Computed values

At the DFT-PBEsol level, NbRhGe [F-43m, no. 216] shows a direction-averaged hole mass m_h (harmonic mean) of 0.405 m_e, a Voigt–Reuss–Hill shear modulus of 75.47 GPa, an E_Hill of 200.3 GPa, an elastic modulus C11 of 267.4 GPa and an elastic modulus C12 of 156.3 GPa.
At the DFT-r2SCAN level, Be2Cd2SeTe3 [Amm2, no. 38] shows a direction-averaged hole mass m_h (harmonic mean) of 0.277 m_e.
According to DFT (LDA), CdGaAsS [R3m, no. 160] has a direction-averaged hole mass m_h (harmonic mean) of 0.070 m_e.
According to rVV10, Sc3Br2ClI6 [Cm, no. 8] (remark: doubtful) has a direction-averaged hole mass m_h (harmonic mean) of 1.891 m_e.
According to HLE17, Fr2KTl3Cl6 [Amm2, no. 38] has a direction-averaged hole mass m_h (harmonic mean) of 1.125 m_e.
At the SG4 level, CsRbLi2S2 [P4mm, no. 99] shows a direction-averaged hole mass m_h (harmonic mean) of 1.074 m_e, a Voigt–Reuss–Hill shear modulus of 14.94 GPa, an E_Hill of 36.43 GPa, an elastic modulus C11 of 49.03 GPa and an elastic modulus C12 of 10.67 GPa.
According to DFT-PBEsol, defect chalcopyrite CdAl2S4 [I-4] (remark: doubtful) has a direction-averaged hole mass m_h (harmonic mean) of 2.123 m_e.
At the rev-vdW-DF2 level, BaCu2SiSe2Te2 [C2, no. 5] shows a direction-averaged hole mass m_h (harmonic mean) of 1.332 m_e.